Calculated properties

Ba3As2S8 in P-3m1, +1.5% biaxial strain in the (0001) plane, other dimensions held; DFT-r2SCAN; m_e*: 0.43 m_e
SnSi₅ in Fmm2, No. 42; DFT-HSE06; calculated direct band gap: 0.691 eV
CaRhSe₃ in Cmcm, No. 63, (001) biaxial strain, ε = -1%; DFT-r2SCAN; maximum first-shell bond length around rhodium: 2.511 Å; strain perpendicular to the (001) plane: 0.745 %
BiTlF6 in Fm-3m, +1.2% uniaxial strain along [001]; DFT-r2SCAN; m_e*: 0.43 m_e
Zr₂NiPt in Pmc2₁, No. 26; mBEEF; electronic density of states near the Fermi level (within about 0.2 eV): 0.734 states/eV per atom
Ge₂SeTe in Cm, No. 8; rev-vdW-DF2; enthalpy of formation: -0.1 eV atom⁻¹
VGa in Cmcm; PBEsol+DMFT; largest long-lived d-shell local moment in the paramagnetic state: 0.269 μB; max. d-shell μ_inst: 1.945 μB; m*/m_band: 1.360
Mo₂Co₄PtGeSi₄ in I4mm, No. 107; DFT-PBEsol; enthalpy of formation: -0.4 eV atom⁻¹
Ga₅P₃Se₃ in Pmm2, No. 25; BEEF-vdW; enthalpy of formation: -0.5 eV atom⁻¹
MgHf2Pt4Zn in R-3m, -1.2% uniaxial strain along [0001]; DFT-HSE06; electronic density of states near the Fermi level (within about 0.2 eV): 0.395 states/eV per atom; strain energy per atom: 1.564 meV per atom; σ_uniaxial (tensile > 0): -2.447 GPa
AuCuIn₂Sb₄ in P3m1, No. 156; DFT (LDA) (remark: doubtful); electronic density of states near the Fermi level (within about 0.2 eV): 0.449 states/eV per atom
GdCdAsO in P4/nmm, No. 129; PBEsol+SOC; maximum local spin moment: 6.720 μB; magnitude of the largest atomic orbital magnetic moment: 0.034 μB